Calculated properties

[PBE+U] CoEu8Ga3 in No. 186: computed k-mesh bandgap (can be wider than the actual bandgap, values under 0.1 eV given as 0) = 0.00 eV
[r²SCAN] Cs2O7Sb2V2 in No. 164: computed k-mesh bandgap (can be wider than the actual bandgap, values under 0.1 eV given as 0) = 1.31 eV